First-principles data

Formula & Space group & Method & Result \\
\hline
inverse Heusler Fe$_2$NiSi & - & r2SCAN & mean Bader effective charge Q$_B$ of Fe 0.17 e; mean Bader effective charge Q$_B$ of Ni -0.36 e; mean Bader effective charge Q$_B$ of Si 0.01 e \\
Cu2PtGa & F-43m & r2SCAN & N(E$_F$) 0.31 per eV per atom \\
orthorhombic BPd$_3$Pt & Immm & r2SCAN & elastic constant C$_{11}$ 280 GPa; elastic constant C$_{12}$ 171 GPa; elastic constant C$_{13}$ 155 GPa; elastic constant C$_{22}$ 213 GPa; elastic constant C$_{23}$ 171 GPa; elastic constant C$_{33}$ 235 GPa \\
monoclinic Br$_6$TcTl & C2/m & r2SCAN+rVV10 & hole DOS mass m$_{dh}$ 2.0 m_e; effective density of states for holes at room temperature 7.3e+19 cm⁻³; VB1–VB2 splitting in the spin channel of the VBM 0.28 eV \\
monoclinic AgCrS$_4$Zr & Cm & r2SCAN & electron effective mass 0.80 m_e \\
monoclinic C$_8$H$_6$Br$_2$O$_2$ & P2$_1$/c & r2SCAN+rVV10 shifted to the HSE06 gap & refractive index extrapolated to infinite wavelength 1.83; high-frequency relative permittivity 3.36; refractive index at 589 nm 1.89; birefringence Δn at long wavelengths 0.215; 589 nm birefringence 0.249; ν$_d$ 20 \\
trigonal Br$_6$CsLiTh & P$\bar{3}$1c & r2SCAN+rVV10 & absolute value of the nuclear quadrupole coupling constant of lithium 0.012 MHz; max. NQR freq. (Li) 0.006 MHz; principal component of the electric field gradient at the thorium site 0.46 ×10²¹ V/m²; asymmetry parameter of the electric field gradient at Th 0.00; absolute value of the nuclear quadrupole coupling constant of thorium 34.3 MHz; max. NQR freq. (Th) 10.3 MHz \\
KLi2LaBr6 & R3 & r2SCAN + spin-orbit coupling & valence-band spin-splitting energy 10 meV; valence-band spin-splitting constant 0.13 eV Å; CB spin splitting 9 meV \\